Computed values

According to r2SCANh, tetragonal AIS (r²SCAN-relaxed geometry) has a calculated lowest direct bandgap of 1.42 eV. In experiments on it, the band gap is 1.9 eV (chalcopyrite, 298 K, low-temperature form).
According to r2SCAN0, wolframite InTaO4 (P2/c) (on the r2SCAN structure) has a calculated lowest direct bandgap of 6.65 eV.